Simulation summary

monoclinic MgZn7O8 [No. 6], substitutional copper impurity at the zinc site (site 7 of 7), 7.14% Cu
functional: PBE+U
total spin magnetic moment of the cell: 1 μB
maximum local spin moment: 0.789 μB

tetragonal RbLiS [No. 129], substitutional antimony impurity at the sulfur site, 1 in 8
functional: r²SCAN
total spin magnetic moment of the cell: 1 μB
maximum local spin moment: 0.295 μB

tetragonal Mg3MnTe4 [No. 115], neutral magnesium self-interstitial, 32-atom cell
functional: LDA
remark: doubtful
total spin magnetic moment of the cell: 0.210 μB
maximum local spin moment: 4.250 μB

rhombohedral CdZnS2 [No. 160], neutral missing cadmium atom, 28-atom cell
functional: PBEsol
remark: doubtful: the moment doesn't fit the electron count, so bands are partly filled on this k-mesh
total spin magnetic moment of the cell: 0.586 μB
maximum local spin moment: 0.070 μB